crystal & system & theory & remark & elastic constant C44 [GPa] & elastic constant C55 [GPa] & elastic constant C66 [GPa] \\
\hline
polar orthorhombic (Pca21) ZrO2 with Se on 6.25% of the anion sites & zero stress, Zr$_{32}$O$_{60}$Se$_{4}$ supercell, single domain, axis 1 ∥ long axis, axis 3 ∥ P (fluorite reference) & DFT-HSE06 & not checked against measurements & 49 & 68 & 95 \\
vacancy-compensated In-doped Pca2₁ HfO$_{2}$, In on 6.25% of cation sites and vacancies on 1.56% of O sites & biaxially strained (+2%) (001) film, one Hf$_{30}$In$_{2}$O$_{63}$ special quasi-random supercell, monodomain state, direction 1 the long axis and direction 3 the polar axis, with P measured from fluorite & DFT-r2SCAN & not checked against measurements & 84 & 61 & 97 \\
vacancy-compensated Mg-doped Pca2₁ HfO$_{2}$, Mg on 6.25% of cation sites and vacancies on 3.12% of O sites & stress-free, one Hf$_{30}$Mg$_{2}$O$_{62}$ SQS, monodomain, 1 = long axis, 3 = polarization direction with fluorite as the nonpolar reference & DFT (LDA) & not checked against measurements & 79 & 86 & 113 \\
polar orthorhombic (Pca21) HfO2 with Y on 6.25% of the cation sites and compensating vacancies on 1.56% of the O sites & stress-free, one quasi-random Hf30Y2O63 cell, single domain, axis 1 the long one and 3 along the polarization as counted from fluorite & DFT-PBEsol & not checked against measurements & 85 & 81 & 118 \\
polar orthorhombic (Pca21) Hf0.5Zr0.5O2 with Ti on 6.25% of the cation sites & (001) film at +3% biaxial strain, one quasi-random Hf15Zr15Ti2O64 cell, single domain, axis 1 the long one and 3 along the polarization as counted from fluorite & DFT-PBEsol & not checked against measurements & 74 & 17 & 74 \\
Ce-doped polar orthorhombic (Pca2_1) ZrO$_{2}$ with Ce on 6.25% of cation sites, the dopants filling adjacent cation planes normal to the polar phase's c axis in turn & zero stress, Zr$_{30}$Ce$_{2}$O$_{64}$ supercell, single domain, axis 1 ∥ long axis, axis 3 ∥ P (fluorite reference) & DFT-HSE06 & not checked against measurements & 87 & 76 & 115 \\
vacancy-compensated Sc-doped Pca2₁ ZrO$_{2}$, Sc on 6.25% of cation sites and vacancies on 1.56% of O sites & biaxially strained (0%) (001) film, one Zr$_{30}$Sc$_{2}$O$_{63}$ special quasi-random supercell, monodomain state, direction 1 the long axis and direction 3 the polar axis, with P measured from fluorite & DFT-PBEsol & not checked against measurements & 76 & 77 & 109 \\
polar orthorhombic (Pca21) Hf0.5Zr0.5O2 with Gd on 12.5% of the cation sites and Nb on 12.5% of the cation sites & stress-free, one quasi-random Hf12Zr12Gd4Nb4O64 cell, single domain, axis 1 the long one and 3 along the polarization as counted from fluorite & DFT-HSE06 & not checked against measurements & 81 & 58 & 104 \\
polar orthorhombic (Pca21) HfO2 with Dy on 18.8% of the cation sites and compensating vacancies on 4.69% of the O sites & stress-free, one quasi-random Hf26Dy6O61 cell, single domain, axis 1 the long one and 3 along the polarization as counted from fluorite & DFT-HSE06 & not checked against measurements; the polar phase is strongly distorted & 77 & 59 & 80 \\
noncentrosymmetric orthorhombic Pca2₁ polymorph of HfO$_{2}$ & (001)-oriented film, ε = +1% (biaxial), monodomain, x1 along the long cell axis, x3 along P referenced to fluorite & DFT-r2SCAN & not checked against measurements & 95 & 84 & 126 \\
polar orthorhombic (Pca21) ZrO2 with uncompensated vacancies on 3.12% of the O sites & (111) film at +2% biaxial strain, Zr32O62 cell, single domain, axis 1 the long one and 3 along the polarization as counted from fluorite & r2SCAN+rVV10 & not checked against measurements & 81 & 71 & 109 \\
vacancy-compensated Gd-doped Pca2₁ ZrO$_{2}$, Gd on 6.25% of cation sites and vacancies on 1.56% of O sites & biaxially strained (+1%) (111) film, one Zr$_{30}$Gd$_{2}$O$_{63}$ special quasi-random supercell, monodomain state, direction 1 the long axis and direction 3 the polar axis, with P measured from fluorite & DFT-PBEsol & not checked against measurements & 68 & 64 & 98 \\
Y- and Ta-codoped o-HfO$_{2}$ (Pca2₁), Y at 6.25% and Ta at 6.25% of the cation sublattice & stress-free, one Hf$_{28}$Y$_{2}$Ta$_{2}$O$_{64}$ SQS, monodomain, 1 = long axis, 3 = polarization direction with fluorite as the nonpolar reference & DFT-HSE06 & not checked against measurements & 96 & 88 & 131 \\
vacancy-compensated Y-doped Pca2₁ HfO$_{2}$, Y on 6.25% of cation sites and vacancies on 1.56% of O sites & biaxially strained (-2%) (111) film, one Hf$_{30}$Y$_{2}$O$_{63}$ special quasi-random supercell, monodomain state, direction 1 the long axis and direction 3 the polar axis, with P measured from fluorite & r2SCAN+rVV10 & not checked against measurements & 94 & 94 & 133 \\
Pca2₁ HfO$_{2}$ with 6.25% Sn on the cation sites & biaxially strained (-2%) (111) film, one Hf$_{30}$Sn$_{2}$O$_{64}$ special quasi-random supercell, monodomain state, direction 1 the long axis and direction 3 the polar axis, with P measured from fluorite & DFT-PBEsol & not checked against measurements & 94 & 99 & 141 \\
vacancy-compensated Sr-doped Pca2₁ Hf$_{0.5}$Zr$_{0.5}$O$_{2}$, Sr on 6.25% of cation sites and vacancies on 3.12% of O sites & biaxially strained (0%) (111) film, one Hf$_{15}$Zr$_{15}$Sr$_{2}$O$_{62}$ special quasi-random supercell, monodomain state, direction 1 the long axis and direction 3 the polar axis, with P measured from fluorite & DFT (LDA) & not checked against measurements & 85 & 80 & 108 \\
Pca2₁ HfO$_{2}$ with 12.5% Ce on the cation sites & stress-free, one Hf$_{28}$Ce$_{4}$O$_{64}$ SQS, monodomain, 1 = long axis, 3 = polarization direction with fluorite as the nonpolar reference & DFT-PBEsol & not checked against measurements & 84 & 81 & 116 \\
Pca2₁ Hf$_{0.25}$Zr$_{0.75}$O$_{2}$ with 6.25% Ge on the cation sites & stress-free, one Zr$_{23}$Hf$_{7}$Ge$_{2}$O$_{64}$ SQS, monodomain, 1 = long axis, 3 = polarization direction with fluorite as the nonpolar reference & DFT (LDA) & not checked against measurements & 81 & 76 & 115 \\
vacancy-compensated Yb-doped Pca2₁ ZrO$_{2}$, Yb on 6.25% of cation sites and vacancies on 1.56% of O sites & stress-free, one Zr$_{30}$Yb$_{2}$O$_{63}$ SQS, monodomain, 1 = long axis, 3 = polarization direction with fluorite as the nonpolar reference & r2SCAN+rVV10 & not checked against measurements & 82 & 78 & 112 \\
layered Sr-doped Pca2₁ ZrO$_{2}$, Sr on 6.25% of cation sites filling adjacent cation planes ⊥ b in turn, with compensating vacancies on 3.12% of O sites & zero stress, Zr$_{30}$Sr$_{2}$O$_{62}$ supercell, single domain, axis 1 ∥ long axis, axis 3 ∥ P (fluorite reference) & DFT-HSE06 & not checked against measurements & 80 & 59 & 95 \\
polar orthorhombic ZrO$_{2}$ whose cation sites are 6.25% Al and 3.12% Ce, with 1.56% of the O sites vacant to compensate & stress-free, one Zr$_{29}$Al$_{2}$CeO$_{63}$ SQS, monodomain, 1 = long axis, 3 = polarization direction with fluorite as the nonpolar reference & DFT-PBEsol & not checked against measurements & 73 & 60 & 98 \\
vacancy-compensated Al-doped Pca2₁ ZrO$_{2}$, Al on 6.25% of cation sites and vacancies on 1.56% of O sites & biaxially strained (+1%) (111) film, one Zr$_{30}$Al$_{2}$O$_{63}$ special quasi-random supercell, monodomain state, direction 1 the long axis and direction 3 the polar axis, with P measured from fluorite & r2SCAN+rVV10 & not checked against measurements & 66 & 47 & 83 \\
Pca2₁ Hf$_{0.5}$Zr$_{0.5}$O$_{2}$ with 12.5% Ti on the cation sites & biaxially strained (+2%) (001) film, one Hf$_{14}$Zr$_{14}$Ti$_{4}$O$_{64}$ special quasi-random supercell, monodomain state, direction 1 the long axis and direction 3 the polar axis, with P measured from fluorite & r2SCAN+rVV10 & not checked against measurements & 79 & 37 & 90 \\
vacancy-compensated Er-doped Pca2₁ ZrO$_{2}$, Er on 6.25% of cation sites and vacancies on 1.56% of O sites & biaxially strained (0%) (111) film, one Zr$_{30}$Er$_{2}$O$_{63}$ special quasi-random supercell, monodomain state, direction 1 the long axis and direction 3 the polar axis, with P measured from fluorite & r2SCAN+rVV10 & not checked against measurements & 81 & 77 & 112 \\
vacancy-compensated Bi-doped Pca2₁ HfO$_{2}$, Bi on 12.5% of cation sites and vacancies on 3.12% of O sites & stress-free, one Hf$_{28}$Bi$_{4}$O$_{62}$ SQS, monodomain, 1 = long axis, 3 = polarization direction with fluorite as the nonpolar reference & DFT-r2SCAN & not checked against measurements & 83 & 56 & 100 \\
La- and Nb-codoped o-ZrO$_{2}$ (Pca2₁), La at 6.25% and Nb at 6.25% of the cation sublattice & biaxially strained (0%) (001) film, one Zr$_{28}$La$_{2}$Nb$_{2}$O$_{64}$ special quasi-random supercell, monodomain state, direction 1 the long axis and direction 3 the polar axis, with P measured from fluorite & DFT (LDA) & not checked against measurements & 81 & 83 & 119 \\
vacancy-compensated Sc-doped Pca2₁ HfO$_{2}$, Sc on 6.25% of cation sites and vacancies on 1.56% of O sites & biaxially strained (+1%) (001) film, one Hf$_{30}$Sc$_{2}$O$_{63}$ special quasi-random supercell, monodomain state, direction 1 the long axis and direction 3 the polar axis, with P measured from fluorite & r2SCAN+rVV10 & not checked against measurements & 89 & 84 & 119 \\
vacancy-compensated Bi-doped Pca2₁ HfO$_{2}$, Bi on 6.25% of cation sites and vacancies on 1.56% of O sites & stress-free, one Hf$_{30}$Bi$_{2}$O$_{63}$ SQS, monodomain, 1 = long axis, 3 = polarization direction with fluorite as the nonpolar reference & DFT-r2SCAN & not checked against measurements & 91 & 81 & 119 \\
vacancy-compensated Sr-doped Pca2₁ Hf$_{0.5}$Zr$_{0.5}$O$_{2}$, Sr on 3.12% of cation sites and vacancies on 1.56% of O sites & biaxially strained (+2%) (111) film, one Zr$_{16}$Hf$_{15}$SrO$_{63}$ special quasi-random supercell, monodomain state, direction 1 the long axis and direction 3 the polar axis, with P measured from fluorite & DFT (LDA) & not checked against measurements & 80 & 72 & 105 \\
polar orthorhombic (Pca21) HfO2 with Al on 12.5% of the cation sites, Ge on 6.25% of the cation sites and compensating vacancies on 3.12% of the O sites & stress-free, one quasi-random Hf26Al4Ge2O62 cell, single domain, axis 1 the long one and 3 along the polarization as counted from fluorite & DFT-r2SCAN & not checked against measurements; the polar phase is strongly distorted & 67 & 40 & 73 \\
Gd- and Ta-codoped o-ZrO$_{2}$ (Pca2₁), Gd at 3.12% and Ta at 3.12% of the cation sublattice & stress-free, one Zr$_{30}$GdTaO$_{64}$ SQS, monodomain, 1 = long axis, 3 = polarization direction with fluorite as the nonpolar reference & DFT-PBEsol & not checked against measurements & 81 & 83 & 119 \\
Ge- and Ti-codoped o-Hf$_{0.5}$Zr$_{0.5}$O$_{2}$ (Pca2₁), Ge at 6.25% and Ti at 6.25% of the cation sublattice & stress-free, one Hf$_{14}$Zr$_{14}$Ge$_{2}$Ti$_{2}$O$_{64}$ SQS, monodomain, 1 = long axis, 3 = polarization direction with fluorite as the nonpolar reference & DFT-PBEsol & not checked against measurements & 77 & 57 & 103 \\